When a two-dimensional structure of Nb2W2O11 (R-3m) (1 layer) is calculated with r2SCAN+rVV10, the ionization potential is 9.30 eV.
When the (001) facet of TlIO4 (I41/a) (12.6 Å film) is calculated with r2SCAN+SOC, the surface energy is 0.18 J/m^2.
When the point defect B_i^0 in Fe3Co5 (R-3m) (32-atom cell) is calculated with WC, the density of states within about 0.4 eV of the Fermi energy is 0.966 states/eV per atom, the spin polarization near EF is -66.17 %, the total spin magnetic moment of the cell is 65.75 Bohr magnetons and the largest single-site spin moment (m_max) is 2.763 Bohr magnetons.
When SnPbSeTe (C2) is calculated with DFT (PBEsol), the formation energy is -0.38 eV per atom.
We ran TASK on BaScAuTe3 (P21/m) and found that its calculated band gap is 0.79 eV.
We ran MS-PBEl on the point defect V_Cd^0 in CdHg3Se2Te2 (R3m) (32-atom cell, from the pure elements) (remark: doubtful: it includes the strain energy of another functional's geometry) and found that its defect formation energy is 2.25 eV.
We ran PBEsol+DMFT on NbSn2S6 (P-31m) and found that its maximum long-time d-shell magnetic moment in the paramagnetic phase is 0.194 Bohr magnetons, its largest equal-time local magnetic moment of any d shell is 1.659 Bohr magnetons and its m*/m_band is 1.126.
When the point defect Si_Ti^0 (site 1 of 3) in Ti3SiO8 (Pm) (24-atom cell) is calculated with DD-r2SCANH, the calculated largest Eg near the Fermi energy is 6.026 eV and the calculated energy gap between occupied and unoccupied states is 6.026 eV.
When the (10-11) facet of Ta7Ni6 (R-3m) (4.2 Å film) is calculated with r2SCAN meta-GGA, the density of states within about 0.2 eV of the Fermi energy is 0.988 states/eV per atom.
We ran DFT (PBEsol) on the (100) facet of matlockite-type GdOCl (5.8 Å film) and found that its mean nearest-neighbour (NN) spacing is 2.425 Å, its slab thickness d between the centres of the outermost atoms is 4.037 Å and its minimum nearest-neighbour distance is 2.180 Å.
We ran MGGAC on the (110) facet of RbCdGeAs2 (P-1) (12.5 Å film) and found that its calculated minimum direct band gap is 1.735 eV.
When a thin film exposing the (110) face of Ti3TaNb (about 10 Å thick (on the ordered crystal's own axes)) is calculated with r2SCAN meta-GGA, the density of states within about 0.2 eV of the Fermi energy is 1.506 states/eV per atom.
When ZrPt5As (P4/mmm) is calculated with HSE06 hybrid DFT, the density of states within about 0.4 eV of the Fermi energy is 0.296 states/eV per atom.
We ran TM on the (101) facet of In2AlTe4 (I-42m) (5.7 Å film) and found that its density of states within about 0.2 eV of the Fermi energy is 0.613 states/eV per atom.
When the (110) facet of Y3PdCu2 (P4/mmm) (7.3 Å film) is calculated with mBEEF (remark: doubtful: it includes the strain energy of another functional's geometry), the surface energy is 1.09 J/m^2.
When the point defect Zn_Al^0 in LaZnAl (C2/m) (24-atom cell, from the pure elements) is calculated with r2SCAN+SOC (remark: doubtful: it includes the strain energy of another functional's geometry), the defect formation energy is 0.18 eV.
When Ni5SnGe (P4/mmm) is calculated with r2SCAN meta-GGA, the lattice constant a is 3.730 Å and the c-axis length is 6.424 Å.
We ran HSE06 hybrid DFT on the point defect Si_Ni^0 in SrNi2Si2N (I4/mmm) (30-atom cell, from the pure elements) (remark: doubtful: it includes the strain energy of another functional's geometry) and found that its defect formation energy is 1.27 eV.
We ran EAM (force field) on the (001) facet of Co2Pt2Cu3 (C2/m) (11.9 Å film) and found that its surface energy is 2.25 J/m^2.
When Ni substituting for Fe (site 5 of 5) in Mn2Fe5Co (R3m) (5% Ni) is calculated with DFT (PBEsol) (remark: doubtful), the spin polarization near EF is -0.21 % and the largest single-site spin moment (m_max) is 1.875 Bohr magnetons.
When Ga2AlInSe6 (Cm) is calculated with r2SCAN+D3(BJ) (remark: doubtful), the directionally averaged hole effective mass (harmonic mean) is 0.695 m₀.
When the point defect Sc_La in LaZnSbS (R-3m) (1 in 8) is calculated with r2SCAN meta-GGA, the lattice constant a is 4.570 Å, the c-axis length is 35.27 Å, the doped-site bond distance d_avg, averaged over the 4 nearest neighbours is 2.485 Å and the ΔV_atom/V_atom is -1.565 %.
We ran r2SCAN meta-GGA on ordered Zr0.5Ti0.5N (I41/amd) and found that its density of states within about 0.4 eV of the Fermi energy is 0.424 states/eV per atom.
When Ru substituting for Sc (site 2 of 3) in B-type Sc2O3 (C2/m) (1 in 12) is calculated with r2SCAN+D3(BJ), the substitution energy is 8.54 eV.
We ran r2SCAN meta-GGA on the point defect P_S (site 2 of 2) in Cu2HgSnS3Te (Cm) (1 in 12) and found that its lattice constant a is 8.111 Å, its b is 8.107 Å, its c-axis length is 6.938 Å, its doped-site bond distance d_avg, averaged over the 4 nearest neighbours is 2.359 Å and its ΔV_atom/V_atom is -0.138 %.
We ran MS1 on a vanadium-on-Nb substitution in HfTaNb (P3m1) (1 in 9) and found that its density of states within about 0.4 eV of the Fermi energy is 1.243 states/eV per atom.
When the point defect Pb_Ca in ordered Ba0.5Ca0.5S (P63/mmc) (1 in 8) is calculated with r2SCAN+SOC, the substitution energy is 3.80 eV.
When TaAlCo2Cu2 (Imm2) is calculated with SCAN (remark: doubtful: it includes the strain energy of another functional's geometry), the mixing energy relative to TaAlCo4 and TaAlCu4 in the F-43m structure is -15.15 meV atom⁻¹.
When Sc4Y4As4BiSb3 (R3m) is calculated with DFT (PBEsol), the θD^el is 304.6 K.
We ran HSE06 hybrid DFT on a thin film exposing the (11-20) face of FrZnBi (about 9 Å thick, with As for the outermost Bi) and found that its calculated minimum direct band gap is 1.474 eV.
When CaPbGeO4 (Fdd2) is calculated with optB86b-vdW, the formation energy is -2.16 eV per atom.
We ran DFT (PBEsol) on SrAg4Zn (P-6m2) and found that its B0 is 75 GPa.